When YHg (Pm3̄m, no. 221) is calculated with WC, the N(E) within ~0.2 eV of E_F is 1.164 states/eV per atom and the ⟨v_F⟩ is 3.220 10⁵ m/s.
We ran rVV10 on HgSbSe₂ (R3̄m, no. 166) (fixed HgSbS₂ cell) and found that its N(E) within ~0.2 eV of E_F is 0.467 states/eV per atom and its ⟨v_F⟩ is 7.283 10⁵ m/s.
When RuNiSnSi (Pmn2₁, no. 31) is calculated with r2SCAN, the N(E) within ~0.2 eV of E_F is 0.410 states/eV per atom.
When ZrTi3N4 (Pm-3m) is calculated with vdW-DF-C09, the N(E) within ~0.2 eV of E_F is 0.413 states/eV per atom.
When AuIn₂ (Fm3̄m, no. 225) (+0.5% (001) biaxial strain) is calculated with PBEsol, the N(E) within ~0.2 eV of E_F is 0.348 states/eV per atom, the ⟨v_F⟩ is 11.36 10⁵ m/s, the strain energy is 0.253 meV per atom and the mean in-plane stress σ_∥ (positive = tensile) is 0.510 GPa.
We ran PBEsol on CsCl-type RuSi (at a pressure of 6 GPa) (remark: doubtful) and found that its N(E) within ~0.2 eV of E_F is 0.110 states/eV per atom.
When NbMoGe2Si2 (F222) is calculated with PBEsol, the N(E) within ~0.2 eV of E_F is 0.457 states/eV per atom.
We ran LAK on Fe3Al (Fm-3m) (at 12 GPa) and found that its N(E) within ~0.2 eV of E_F is 0.823 states/eV per atom, its ⟨v_F⟩ is 3.440 10⁵ m/s, its spin polarization near the Fermi level is -61.40 % and its maximum site-projected spin moment is 2.500 μB. As measured, Fe3Al (ordered bcc, Fm-3m) at ambient pressure has an ordered moment of 2.14 μB (for Fe, Fe site with eight Fe neighbours).
When HfPtSe₂Te₂ (P2/m, no. 10) is calculated with r2SCAN (remark: doubtful), the N(E) within ~0.2 eV of E_F is 0.179 states/eV per atom.
When RuNi (P4/mmm) (+3% uniaxial strain along [100], other dimensions held) is calculated with WC, the N(E) within ~0.2 eV of E_F is 1.397 states/eV per atom and the ⟨v_F⟩ is 3.678 10⁵ m/s.
When rock-salt GaP (Fm3̄m, no. 225) is calculated with revPBE, the N(E) within ~0.2 eV of E_F is 0.528 states/eV per atom and the ⟨v_F⟩ is 8.120 10⁵ m/s.
We ran PBEsol on LiLaPbP₂ (Pmmm, no. 47) and found that its N(E) within ~0.2 eV of E_F is 0.299 states/eV per atom.
When Nb₄TiCN₄ (R3m, no. 160) is calculated with optB86b-vdW, the N(E) within ~0.2 eV of E_F is 0.456 states/eV per atom.
When TaWSSe₃ (P3m1, no. 156) (-1.2% (112̄0) biaxial strain) is calculated with rVV10, the N(E) within ~0.2 eV of E_F is 0.432 states/eV per atom, the strain energy is 2.265 meV per atom and the mean in-plane stress σ_∥ (positive = tensile) is -1.438 GPa.
When CrBi₂SnO₆ (R3, no. 146) is calculated with PBEsol, the N(E) within ~0.2 eV of E_F is 0.236 states/eV per atom, the spin polarization near the Fermi level is -19.80 % and the maximum site-projected spin moment is 2.861 μB.
We ran PBEsol on Ba₂RuNbO₆ (P4/mmm, no. 123) (+3% strain along the [110] axis, no transverse cell relaxation) and found that its N(E) within ~0.2 eV of E_F is 0.333 states/eV per atom, its spin polarization near the Fermi level is -19.11 %, its maximum site-projected spin moment is 0.761 μB, its strain energy is 10.51 meV per atom and its uniaxial stress (+ tensile, − compressive) is 8.631 GPa.